Computed values

B substituting for Si at the metastable form of the coincidence interface of Si-terminated NiSi2(111) with O-terminated α-quartz SiO2(0001) (one solute atom per 0.88 nm², matched at 7:4 surface cells, rotated by 19.1°, SiO2 strained by 2.4% and 2.4%) was studied in r2SCAN (remark: not checked against measurements; an idealized interface, with no sites tried inside the SiO2; the partner has distorted; the clean interface may be only metastable; the fracture surfaces are metastable; the conductor would break within itself first; the bare oxygen-rich face may have a lower form), where its E_seg,FS (substitutional site in bulk NiSi₂, solute on the NiSi₂ fracture surface, negative if favourable) equals -1.25 eV.